Simulation summary

Calculations on AgBiO2 (space group C2/c, #15) with HSE06 yield an enthalpy of formation of -0.68 eV per atom.

With the free ion's multiplets, we obtain for CReSm3 (space group Pmmm, #47) an effective paramagnetic moment μ_eff of the isolated f-electron ion at 300 K of 1.6 μB.

Calculations on CeF4LaTe (space group P6_3mc, #186) with r2SCAN+U yield a volumetric mass density of 6.39 g/cm^3 and an energy relative to competing phases of -9 meV atom⁻¹.

Calculations on ZrPtSn (space group P63mc) with PBE yield a volumetric mass density of 10.78 g/cm^3, an energy relative to competing phases of 156 meV atom⁻¹, a cohesion energy of 5.84 eV per atom and a DOS at the Fermi level of 0.20 per eV per atom.